Computed values

Compound, Symmetry, Case, Method, Adsorption energy of H2O relative to that of NH3 at the r²SCAN level [eV]
YAg8, "I4/mmm, tetragonal", slab: large, DFT (r2SCAN), 0.153